Computed values

formula & space group & case & functional & remark & formation energy [eV] \\
\hline
TaMoS3Se & P-3m1 & neutral S vacancy (site 1 of 3), 36-atom cell, from the pure elements & DFT-HSE06 & doubtful: it includes the strain energy of another functional's geometry & 3.4 \\
PtCo2Ti & P42/mmc & neutral H_i defect, 32 atoms per supercell, pure elements as reference & DFT-PBEsol & - & -0.4 \\
Ta3MoSi2 & Fmm2 & neutral H interstitial, 36-atom cell, from the pure elements & DFT-HSE06 & doubtful: it includes the strain energy of another functional's geometry & -0.3 \\
Al2Ga2BAs5 & R3m & neutral As_i defect, 40 atoms per supercell, pure elements as reference & r²SCAN+D3(BJ) & doubtful: it includes the strain energy of another functional's geometry & 1.2 \\
Zn3CdS3Te & Cm & neutral V_Zn defect (site 1 of 3), 32 atoms per supercell, pure elements as reference & DFT (LDA) & doubtful: it includes the strain energy of another functional's geometry & 2.6 \\
Ni2YCaAs2 & P-3m1 & neutral V_As defect, 24 atoms per supercell, pure elements as reference & WC & doubtful: it includes the strain energy of another functional's geometry & 4.3 \\
Ti2NbHf3C6 & C2/m & neutral V_Ti defect, 24 atoms per supercell, pure elements as reference & DFT-r2SCAN & - & 9.0 \\
Sn2Ta & P3112 & neutral V_Sn defect, Ta-rich limit, 27-atom supercell & MACE-MPA-0 (machine-learned potential) & - & 1.1 \\
ZrCs2Br5I & I4mm & neutral V_I defect, 36 atoms per supercell, pure elements as reference & PET-OMat-S (machine-learned potential) & - & 1.8 \\
IrLa6Te2 & P31m & neutral Ir_Te defect, 27 atoms per supercell, pure elements as reference & PET-OMat-S (machine-learned potential) & - & 2.2 \\
Ga3InTe2Se2 & P3m1 & neutral In_Se defect (site 3 of 4), 48 atoms per supercell, pure elements as reference & SevenNet-l3i5+D3(BJ) (machine-learned potential) & - & 1.8 \\
TiHf6C5N2 & Cm & neutral V_Hf defect (site 4 of 6), 42 atoms per supercell, pure elements as reference & PET-MAD-S 1.6 (machine-learned potential) & - & 8.3 \\
antimony sulfobromide (SbSBr) & Pnma & neutral S_Sb defect, 24 atoms per supercell, pure elements as reference & HSE06+D3(BJ) & doubtful: it includes the strain energy of another functional's geometry & 2.2 \\
NiLaCa2Sr & P4/mmm & neutral V_Ni defect, 30 atoms per supercell, pure elements as reference & SOGGA & doubtful: it includes the strain energy of another functional's geometry & 0.4 \\
AlPtO4 & I41md & neutral Pt_Al defect, 24 atoms per supercell, pure elements as reference & DFT-HSE06 & doubtful: it includes the strain energy of another functional's geometry & 5.4 \\
Zn7Se6Te & Imm2 & neutral V_Se defect (site 2 of 3), 28 atoms per supercell, pure elements as reference & DFT-HSE06 & doubtful: it includes the strain energy of another functional's geometry & 3.6 \\